With r2SCAN meta-GGA, we obtain for Li$_{2}$PdO$_{2}$ in Immm, no. 71 a ΔH$_{f}$ of -1.50 eV/atom.

Calculations on defect chalcopyrite cadmium indium telluride with r²SCAN+rVV10 yield a ΔH$_{f}$ of -0.47 eV/atom.